Simulation summary

According to PBEsol, Au_Pd in BaCuGa2Pd (space group Cmme) (1 in every 6 substituted) has a ΔE_sub of 0.37 eV.
At the SevenNet-0 (machine-learned potential) level, Mn2Ni9Pt (space group P-3m1) shows an incompressibility of 197 GPa.
According to HSE06, Zr_Ta in MoP3TaW (space group R3) (1 in every 4 substituted) has a ΔE_sub of -0.53 eV.
According to PBEsol, the AgRu5Sc6(001) surface (space group Immm) (20.2 Å thick layer) has a density of states within about 0.2 eV of the Fermi energy of 0.630 states/eV per atom.
At the PET-OMat-S (machine-learned potential) level, La_Zr in Mo2S8WZr (space group P3m1) (1 in every 4 substituted) (remark: doubtful: it includes the strain energy of another functional's geometry) shows a ΔE_sub of 1.98 eV.
At the MGGAC level, the (001) surface of Cr3C (space group Pnma) (11.2 Å film) shows a theoretical band gap of 0.00 eV.
At the PBEsol+SOC level, Ge2Pt2Sm (space group P4/nmm) shows a density of states within about 0.2 eV of the Fermi energy of 2.032 states/eV per atom, a largest atomic spin magnetic moment of 5.342 μB and a magnitude of the largest atomic orbital magnetic moment of 2.002 μB.
According to rev-vdW-DF2, a neutral Ba vacancy in Ba2SnBi2 (space group P4/mbm) (30-atom cell, from the pure elements) (remark: doubtful: it includes the strain energy of another functional's geometry) has a formation enthalpy of 2.58 eV.
According to HSE06, In3Rh4Sc (space group C2/m) has a theoretical band gap of 0.00 eV.
According to LDA+U, Pb substituting for Li (site 1 of 2) in hexagonal LiO (space group P63/mmc) (1 in 36) has a net spin magnetisation per cell of 1 μB and a largest atomic spin magnetic moment of 0.085 μB.
At the r2SCAN level, a neutral Al vacancy (next to 5 Al, 5 Cu and 2 Ir) in MoIr4Cu3Al4 (space group C2) (36-atom cell, from the pure elements) shows a formation enthalpy of 1.86 eV.
At the HSE06+D3(BJ) level, Pb substituting for In (site 4 of 8) in In4TeSe2S (space group Pm) (1 in 16) (remark: doubtful) shows a net spin magnetisation per cell of 0.500 μB and a largest atomic spin magnetic moment of 0.060 μB.
At the r2SCAN level, P_Se in a sheet of S4Se2Sn3 (x_P = 16.7%) shows a geometric thickness (center to center of the outermost atoms) of 3.264 Å, an average bond length at the dopant site (3 nearest neighbors) of 2.617 Å and an areal strain based on area per atom of -0.998 %.
According to PBEsol, MgSc2O (space group R3m) has a lowest optical-branch frequency at the BZ center (negative for an imaginary mode) of 112.2 1/cm.
According to PBEsol, Mn_Pd in PdTa (space group P4/nmm) (1 in every 16 substituted) has a density of states within about 0.4 eV of the Fermi energy of 0.591 states/eV per atom.
According to MACE-MPA-0 (machine-learned potential), the L12 InPt3(311) surface (space group Pm-3m) (3.6 Å thick layer) has a surface energy σ of 1.43 J m-2.